| formula | space group | method | result |
|---|---|---|---|
| LaBiZnFeO6 | Pc | r2SCAN+U | Fe-site Vzz -3.19 ×10²¹ V/m²; EFG asymmetry parameter η at the Fe site 0.58 |
| Cs3Sr2F7 | I4/mmm, No. 139 | r²SCAN | V/N 23 A^3/atom |
| RbKNbBr6 | P-31c, No. 163 | HSE | calculated Eg 1.5 eV |
| Ba8P4OF2 | I4/mmm, No. 139 | r2SCAN+rVV10 shifted to the HSE06 gap | n(E ⊥ c) at 589 nm 2.91; refractive index along the c axis at 589 nm 2.90 |